Computed values

Bi5SbSeTe8 [P1], neutral tellurium antisite on the bismuth site (TeBi) (site 4 of 5), simulation box of 30 atoms / PBE+D3(BJ) / theoretical gap between the highest occupied and lowest unoccupied levels 0.000 eV
Na9Sb2P [C2/m], Ge substituting for Sb, 1 in 4 / hybrid DFT (HSE06) / theoretical gap between the highest occupied and lowest unoccupied levels 0.000 eV / maximum local spin moment 0.246 μB